Calculated properties

La5Fe2Te2 in Cmce, no. 64 by r2SCAN+rVV10 -> magnetic moment per atom 0.00 μ_B/atom
Rb5Ce2Br12 in C2/m, no. 12 by r2SCAN+U -> magnetic moment per atom 0.05 μ_B/atom
KVBrCl4 in C2/m, no. 12 by r2SCAN+U+rVV10 -> magnetic moment per atom 0.14 μ_B/atom
KAmNb4O12 in Amm2, no. 38 by r2SCAN -> magnetic moment per atom 0.33 μ_B/atom
CuV4Te8 in F-43m, no. 216 by r2SCAN+rVV10 -> magnetic moment per atom 0.53 μ_B/atom
KLiPa2S5 in I4/mcm, no. 140 by r2SCAN -> magnetic moment per atom 0.22 μ_B/atom
Tl4Ce3InSe8 in R-3m, no. 166 by r2SCAN+rVV10 -> magnetic moment per atom 0.00 μ_B/atom
ScNiIrSn in F-43m by r2SCAN -> magnetic moment per atom 0.00 μ_B/atom
Ti3Nb2Al3 in Immm by r2SCAN -> magnetic moment per atom 0.00 μ_B/atom
K2Ni2CrSe4 in C2/m by r2SCAN -> magnetic moment per atom 0.00 μ_B/atom
Ti7Ga3 in C2/m, no. 12 by r2SCAN -> magnetic moment per atom 0.00 μ_B/atom
ScCoIrGa in F-43m, no. 216 by r2SCAN -> magnetic moment per atom 0.00 μ_B/atom
ReCl6 in R-3, no. 148 by r2SCAN+rVV10 -> magnetic moment per atom 0.14 μ_B/atom
Fr2MnVS4 in C2/c, no. 15 by r2SCAN+rVV10 -> magnetic moment per atom 0.00 μ_B/atom
TcBr3Cl in Cc, no. 9 by r2SCAN+rVV10 -> magnetic moment per atom 0.00 μ_B/atom
VO in Pmmn, no. 59 by r2SCAN+U -> magnetic moment per atom 0.00 μ_B/atom
NaNi4(PO4)3 in Pnnm, no. 58 by r2SCAN+U -> magnetic moment per atom 0.20 μ_B/atom
SrCa2CuF8 in P-1, no. 2 by r2SCAN -> magnetic moment per atom 0.08 μ_B/atom
RbNiRu2O8 in C2/m, no. 12 by r2SCAN+U -> magnetic moment per atom 0.00 μ_B/atom
CsSrPuBr6 in P-31c, no. 163 by r2SCAN+U -> magnetic moment per atom 0.56 μ_B/atom
RaSrCuO3 in C2/m, no. 12 by r2SCAN+U -> magnetic moment per atom 0.00 μ_B/atom
Ce5C6Br3 in C2/m by r2SCAN -> magnetic moment per atom 0.00 μ_B/atom
Ni7Ga in P-6m2 by r2SCAN -> magnetic moment per atom 0.51 μ_B/atom
Sc9Al3O2 in P-3m1 by r2SCAN -> magnetic moment per atom 0.26 μ_B/atom
La5SnGe2 in I4/mcm, no. 140 by r2SCAN -> magnetic moment per atom 0.34 μ_B/atom
C14H14MnN4O4 in Iba2 by r2SCAN+rVV10 -> magnetic moment per atom 0.00 μ_B/atom
Mn4Sb3Te in P-6m2 by r2SCAN -> magnetic moment per atom 0.00 μ_B/atom
Ba3TiTa2O9 in P-1 by r2SCAN+U -> magnetic moment per atom 0.00 μ_B/atom
Hf2FePt9 in P4/mmm, no. 123 by r2SCAN -> magnetic moment per atom 0.00 μ_B/atom
Tl4Y3NpS8 in R-3m, no. 166 by r2SCAN+rVV10 -> magnetic moment per atom 0.00 μ_B/atom
Y6FeIn2 in P-62m, no. 189 by r2SCAN -> magnetic moment per atom 0.14 μ_B/atom
Hf2Co in Pnma, no. 62 by r2SCAN -> magnetic moment per atom 0.00 μ_B/atom